Calculated properties

Within r²SCAN+rVV10, C2H3AgN6O2 [P2_1/c, #14] is found to have a ΔH_f of 0.1 eV per atom.

Within DFT (r2SCAN), Zn2AgLiF6 [C2/c, #15] is found to have a ΔH_f of -2.3 eV per atom.

Na2As2Se5 [C2/m, #12] was studied in r²SCAN+rVV10, where its ΔH_f equals -0.5 eV per atom.

Co4HfAs2 [P4_2/mnm, #136] was studied in DFT (r2SCAN), where its ΔH_f equals -0.3 eV per atom.